Compound & Symmetry & Case & Theory & Remark & Result \\
\hline
orthorhombic Nb$_{2}$WMo$_{3}$(010) surface & Cmmm & d$_{slab}$ = 6.7 Å & r2SCAN+SOC & - & surface energy 3.11 J/m2 \\
trigonal silver fulminate (AgNCO) & - & - & B1WC & - & computed widest gap near the Fermi level 4.228 eV; computed gap between filled and empty levels 4.228 eV \\
orthorhombic TiSiO$_{4}$(010) surface & Cmmm & d$_{slab}$ = 12.6 Å & LDA+U & doubtful: it includes the strain energy of another functional's geometry & surface energy 1.39 J/m2 \\
Co3Pd2 & P63/mmc & In substituting for Pd, 6.25% In & PBEsol & - & density of states within about 0.4 eV of the Fermi level 0.981 states/eV per atom; spin polarisation near the Fermi level -64.03 %; net spin moment of the cell 46.71 μB; largest spin moment on one atom 1.916 μB \\
rhombohedral Ca$_{2}$Pt$_{3}$Zn & R$\bar{3}$m & neutral zinc vacancy, periodic cell with 24 atoms & HSE06 & - & density of states within about 0.4 eV of the Fermi level 0.340 states/eV per atom \\
rhombohedral In$_{4}$AlN$_{3}$P$_{2}$ & R3m & - & PBEsol & without LO-TO splitting & highest zone-center phonon frequency 700 cm-1 \\
monoclinic Ta$_{2}$Nb$_{4}$Si$_{5}$ & C2/c & neutral silicon vacancy (next to 5 Nb, 3 Si and 2 Ta), periodic cell with 44 atoms & SOGGA & - & density of states within about 0.4 eV of the Fermi level 0.503 states/eV per atom \\
Mn4C & Pm-3m & P substituting for C, 1 in 7 & PBEsol+DMFT & - & largest lasting moment of a d shell in the paramagnet 3.972 μB; largest instantaneous moment of a d shell 4.057 μB \\